According to DFT (r2SCAN), an O atom (bonded to 2 In and 1 Zn; 2.55 Å from the defect) at an O vacancy holding one H (charge -1; as H on metal; the missing O was bonded to 2 In, 1 Ga and 1 Zn; nearest metals Zn at 1.7 Å, Ga at 1.7 Å, In at 2.0 Å, In at 2.3 Å and Zn at 3.2 Å) in amorphous InGaZnO4 generated with a cooling rate of 3 K/ps (remark: such values missed their lab check; a learned potential made the glass; it may ionize in a larger cell; metals trap two of the electrons, and in HSE06 such forms are almost never as stable as charge +1) has a ¹⁷O quadrupolar coupling constant C_Q of 5.07 MHz and an asymmetry parameter of the nuclear quadrupole interaction of 0.23.
At the HSE06 on r2SCAN geometries level, an O atom (bonded to 3 In and 1 Ga; to 2 In and 1 Ga without the defect; 2.51 Å from the defect) at an O vacancy holding two H (charge 0; as two H on metals; the missing O was bonded to 1 In and 2 Ga; nearest metals Ga at 1.9 Å, Ga at 2.0 Å, In at 2.2 Å, In at 3.2 Å and Ga at 3.2 Å) in amorphous indium gallium oxide with an atomic In:Ga ratio of 1:1 (remark: such values missed their lab check; a learned potential made the glass) shows a ¹⁷O quadrupolar coupling constant C_Q of 1.93 MHz.
According to HSE06 on r2SCAN geometries, an O atom (bonded to 1 In, 1 Ga and 1 Zn; 2.66 Å from the defect) at interstitial H (charge +1; as a hydroxyl; nearest metals Ga at 2.3 Å, In at 2.4 Å, Ga at 2.5 Å, Ga at 2.8 Å and In at 3.0 Å) in a-In–Ga–Zn–O with cation ratio In:Ga:Zn = 2:1:1 (remark: such values missed their lab check; a learned potential made the glass) has a ¹⁷O quadrupolar coupling constant C_Q of -4.77 MHz.